compound  symmetry  system  theory  ionization potential [eV]
WTiSiC3  P3m1  (11-20) surface, 6.3 Å film  HSE06  4.14
Sr2CaBN3 (110) surface  P4/mmm, #123  10.4-Å-thick slab  PBEsol  2.65